Task: estimate the r2SCAN+rVV10 result for AsSbTe3 [#12].
Answer: bulk elastic modulus 25 GPa

Q: What does r2SCAN give for Ca2LiSi2 [#12]?
A: The bulk elastic modulus is 45 GPa.